Calculated properties

r2SCAN+rVV10 with HSE06 band edges predicts that a cubic RbHgF3(110)/trigonal MgAl2C2(10-11) stack has a valence offset (film less substrate) of -1.97 eV and a conduction offset (film less substrate) of -2.27 eV.
r2SCAN+rVV10 with HSE06 band edges predicts that P63mc PbI2(0001) [4H polytype] on Pmn21 Ag3PSe4(010) has a valence offset (film less substrate) of -0.820 eV and a conduction offset (film less substrate) of 0.0506 eV.
r2SCAN+rVV10 with HSE06 band edges predicts that Im-3 CoSb3(110) on R-3m RbLaSe2(10-14) has a valence offset (film less substrate) of 1.60 eV and a conduction offset (film less substrate) of -0.474 eV.
r2SCAN+rVV10 with HSE06 band edges gives Fm-3m NaCl(100) on Pnma Sb2Se3(100) a valence offset (film less substrate) of -2.22 eV and a conduction offset (film less substrate) of 3.13 eV.
r2SCAN+rVV10 with HSE06 band edges predicts that a rhombohedral Al4C3(0001)/trigonal MgAl2C2(0001) stack has a valence offset (film less substrate) of -0.819 eV and a conduction offset (film less substrate) of -1.20 eV.
r2SCAN+rVV10 with HSE06 band edges gives a cubic ZnS(110)/orthorhombic Sb2S3(100) stack a valence offset (film less substrate) of -0.294 eV and a conduction offset (film less substrate) of 1.33 eV.
r2SCAN+rVV10 with HSE06 band edges predicts that an orthorhombic CaB2O4(001)/cubic ZnGa2O4(110) stack has a valence offset (film less substrate) of -0.403 eV and a conduction offset (film less substrate) of 2.40 eV.
r2SCAN+rVV10 with HSE06 band edges predicts that Fm-3m NaCl(110) on P21/c Ag2SiS3(001) has a valence offset (film less substrate) of -1.97 eV and a conduction offset (film less substrate) of 2.21 eV.
r2SCAN+rVV10 with HSE06 band edges gives a hexagonal MoTe2(0001)/α-B6O(0001) stack a valence offset (film less substrate) of 1.90 eV and a conduction offset (film less substrate) of 0.309 eV.
r2SCAN+rVV10 with HSE06 band edges gives a ferroelectric orthorhombic ZrO2(210)/orthorhombic Si2N2O(100) stack, coincidence cell 3 a valence offset (film less substrate) of -0.766 eV and a conduction offset (film less substrate) of -1.92 eV.
r2SCAN+rVV10 with HSE06 band edges gives a β-PbF2(111)/cubic Rb2PtCl6(111) stack a valence offset (film less substrate) of -0.106 eV and a conduction offset (film less substrate) of 2.31 eV.
r2SCAN+rVV10 with HSE06 band edges predicts that a CaFe2O4-type SrIn2O4(100)/hexagonal MoS2(0001) stack has a valence offset (film less substrate) of -0.103 eV and a conduction offset (film less substrate) of 1.94 eV.
r2SCAN+rVV10 with HSE06 band edges gives a tetragonal PrOCl(001)/PbFCl-type NdOCl(001) stack (remark: 4f levels left out) a valence offset (film less substrate) of -0.0869 eV and a conduction offset (film less substrate) of -0.134 eV.
r2SCAN+rVV10 with HSE06 band edges predicts that a trigonal MgCl2(0001)/cubic Rb2Se(111) stack has a valence offset (film less substrate) of -5.37 eV and a conduction offset (film less substrate) of -0.998 eV.
r2SCAN+rVV10 with HSE06 band edges gives P4/nmm PbBrF(001) on P42/ncm AuI(001), fit 2 a valence offset (film less substrate) of -2.39 eV and a conduction offset (film less substrate) of -1.23 eV.
r2SCAN+rVV10 with HSE06 band edges gives a trigonal MgI2(0001)/tetragonal HfO2(101) stack a valence offset (film less substrate) of 1.56 eV and a conduction offset (film less substrate) of -0.603 eV.